DFT results

| Compound | Symmetry | Functional | Modulus of rigidity [GPa] | Young modulus [GPa] |
|---|---|---|---|---|
| La8NiZn7C8 | Cm | DFT-r2SCAN | 13 | 38 |
| Cs8CuAu8I16Br7 | P1 | r²SCAN+rVV10 | 6 | 16 |
| L12 YPt3 | Pm-3m | DFT-r2SCAN | 76 | 201 |
| Au2Al | Pnma | DFT-r2SCAN | 38 | 103 |
| Cu2SiTeS2 | Imm2 | DFT-r2SCAN | 35 | 91 |
| Na12Co4(CO3)4(PO4)3(SO4) | Cm | r²SCAN+U | 20 | 55 |
| Sc4SiSe3 | I4/mmm | r²SCAN+rVV10 | 58 | 142 |
| ScMn2Al5 | I4/mmm | DFT-PBEsol | 88 | 211 |
| Cu2MnTe3 | Pmmn | DFT-r2SCAN | 11 | 29 |
| Ti4CN3 | R-3m | r²SCAN+rVV10 | 210 | 508 |
| shortite Na2Ca2(CO3)3 | - | r²SCAN+rVV10 | 38 | 97 |
| ZrNbNi6 | P4/mmm | DFT-r2SCAN | 47 | 132 |
| SmBN2 | R-3c | DFT-r2SCAN | 77 | 200 |
| meisserite (Na5UO2(HSO4)(SO4)3·H2O) | - | r²SCAN+rVV10 | 21 | 55 |
| ordered CdTe0.2Se0.8 | I-4m2 | DFT-r2SCAN | 15 | 41 |
| TaPt4 | I4/m | r²SCAN+rVV10 | 100 | 270 |
| Zn2GeS4 | I-4 | DFT-r2SCAN | 31 | 77 |
| pyrite-type CdSe2 | Pa-3 | r²SCAN+rVV10 | 23 | 60 |
| PdAu | R-3m | r²SCAN+rVV10 | 48 | 131 |
| CuAl2-type FeGe2 | - | DFT-r2SCAN | 88 | 212 |
| Mg8MnIn7F40 | C2 | DFT-r2SCAN | 39 | 103 |
| La11Au12GaBi16 | P-4 | DFT-PBEsol | 33 | 85 |
| Sc5As4Se | Immm | r²SCAN+rVV10 | 65 | 158 |
| Ag2PbHgSeS3 | Cm | r²SCAN+rVV10 | 11 | 30 |
| PtVO4 | Cmmm | DFT-r2SCAN | 112 | 295 |
| V7Os | I4/mmm | DFT-r2SCAN | 57 | 157 |
| BeCdSn2P4 | I-4 | DFT-r2SCAN | 41 | 104 |
| TaSiAs | P4/nmm | DFT-r2SCAN | 110 | 271 |
| Ca2Fe2O7 | Fd-3m | r²SCAN+U | 84 | 211 |
| In3AsTeSe2 | Cm | r²SCAN+rVV10 | 17 | 43 |
| Tl3NbO4 | Imm2 | DFT-r2SCAN | 12 | 31 |
| L12 YIn3 | - | DFT-PBEsol | 30 | 77 |